Computed values

Fe3Ga2Si4 in Cmcm, #63 by r²SCAN → total magnetic moment per atom 0.0 μB per atom
MgZn3Te4 in I-42m, #121 by HSE06 → HSE06 bulk modulus 45 GPa, HSE06 shear modulus G 21 GPa, HSE06 Young's modulus 53 GPa
V2Si2O7 in P-1, #2 by derived from the RPA on the spins' coupling (on r2SCAN+U's orbitals) → RPA stabilisation of the most favourable antiparallel state with respect to the ferromagnet 6.1 meV per magnetic atom
wolframite InTaO4 in P2/c, #13 by HSE06 → calculated E_g (direct) 5.50 eV
RbRh5S8 in C2/m, (20-1) surface by r²SCAN → ionization energy 4.2 eV
galena (PbS) in Fm-3m, #225 by r2SCAN+rVV10 → ΔE_f -0.7 eV per atom; vs experiment: formation enthalpy = -100.4 kJ/mol (298 K)
Ta6AlSb(1 1 1) in Pm-3, #200 by GGA-PBEsol → vacuum work function 3.9 eV
CoTi4S8 in C2/m by r2SCAN, quasi-harmonic to first order → α_V/3 at 300 K (r2SCAN) 15.7 ×10⁻⁶ K⁻¹, linear thermal expansivity α averaged from 300 K to 1000 K using the r2SCAN meta-GGA 16.9 ×10⁻⁶ K⁻¹, average Grüneisen parameter at 300 K (r2SCAN) 1.33, constant-volume thermal pressure coefficient at 300 K from the r2SCAN functional 2.78 MPa/K